Simulation summary

According to DFT (LDA), Si2GeO6 (C222, no. 21) (at 5 gigapascals) has a calculated band gap of 4.89 eV.
At the DFT-PBEsol level, W7Mo (P-4m2, no. 115) (ε = +1.6% along [001], all other strain components zero) shows a calculated band gap of 0.00 eV.
According to HSE06@PBE, Sr2AgGaO4 (P4/mmm) (+4.5% shear strain between [110] and [001]) has a calculated band gap of 2.89 eV.
According to DFT (LDA), K2NiF4-type Ba2ZrO4 has a calculated band gap of 2.96 eV.
At the DFT (LDA) level, TaNb5As6 (P-6m2, no. 187) shows a calculated band gap of 0.00 eV.
According to HSE06@PBE, SbBr3 (C2/m) (-2.4% uniaxial strain along [100]) has a calculated band gap of 2.84 eV.
According to PBE0@PBE, Ga5AlP3As3 (Pm, no. 6) has a calculated band gap of 2.43 eV.
According to DFT-PBE, Cs6ZnSnSe6 (Cm, no. 8) has a calculated band gap of 1.56 eV.
At the DFT-PBE level, In4O4SeTe (C2/m, no. 12) (in the unit cell of Bi4O4SeTe) shows a calculated band gap of 0.00 eV.
At the HSE06@PBE level, InGa3Te2Se2 (P3m1, no. 156) (under biaxial strain of -1.6% in the (0001) plane) shows a calculated band gap of 1.12 eV.
At the rSCAN level, KBiHf2O6 (Amm2, no. 38) (at 15 gigapascals) shows a calculated band gap of 4.27 eV.
At the DFT (r2SCAN) level, InFeNP (Pmm2, no. 25) (under biaxial strain of -1.5% in the (001) plane) shows a calculated band gap of 0.00 eV.